Simulation summary

At the r2SCAN+U+rVV10 level, CuFeBr₃Cl [P1, triclinic] shows a 3d-projected electron count per Cu site in the occupied bands of 9.7, a Cu 3d-band center vs. VBM (occupied states) of -0.79 eV, a 3d-projected electron count per Fe site in the occupied bands of 6.0, a Fe 3d-band center vs. VBM (occupied states) of -6.19 eV, a 4p-projected electron count per Br site in the occupied bands of 5.5 and a Br 4p-band center vs. VBM (occupied states) of -2.87 eV.